First-principles data

When V$_{\mathrm{Se}}$ (q = 0) (next to 3 W) in NbWS$_{2}$Se$_{2}$ (P3m1) (24-atom supercell, elemental reference states) is calculated with PBEsol (remark: doubtful: it includes the strain energy of another functional's geometry), the formation energy is 3.27 eV. When the Bi$_{2}$O$_{2}$Se(101) surface (I4/mmm) (t$_{film}$ = 3.7 Å) is calculated with PBE, the EA is 3.53 eV. We ran r2SCAN on V$_{\mathrm{Lu}}$ (q = 0) (site 1 of 2) in Lu$_{2}$TaNbO$_{8}$ (P2) (24-atom supercell) and found that its net magnetic moment of the simulation cell (spin only) is 3.001 μ_B and its highest spin magnetic moment among all atomic sites is 0.494 μ_B. When Hf$_{3}$MoW$_{2}$N$_{6}$ (P3) is calculated with r2SCAN (remark: doubtful: it includes the strain energy of another functional's geometry), the formation energy is -1.20 eV/atom. When the CaLi$_{2}$(100) surface (I4/mmm) (t$_{film}$ = 5.7 Å) is calculated with PBE, the average DOS within approximately ±0.2 eV of the Fermi level is 0.989 states/eV per atom. We ran vdW-DF-cx on Br_S (site 1 of 4) in orthorhombic Mo₃ReS₈ (Pmm2) (with 6.25% bromine) and found that its average DOS within approximately ±0.4 eV of the Fermi level is 0.360 states/eV per atom. We ran PBE on the MgZn$_{4}$S$_{4}$Se(11$\bar{2}$0) surface (R3m) (t$_{film}$ = 7.8 Å) and found that its surface formation energy is 0.34 J/m^2. When Ga$_{13}$C$_{2}$ (R$\bar{3}$m) is calculated with PBE+D3(BJ), the volume is 19.8 Å3/atom.